Computed values

Task: estimate the DFT (PBEsol) result for ScPd2Co in P4/mmm, tetragonal.
Answer: incompressibility 163 GPa

Task: estimate the r2SCAN+D3(BJ) result for NbS2 in R-3m (-3% uniaxial strain along [11-20]).
Answer: average volume per atom 19.5 Å³/atom